Calculated properties

compound & space group & case & theory & average nearest-neighbor distance [Å] & film thickness measured between the outermost atomic centers [Å] & shortest interatomic contact [Å] \\
\hline
SrCa$_2$Au$_3$ (101) & P4/mmm & 6.9 Å film & r2SCAN & 2.970 & 6.061 & 2.797 \\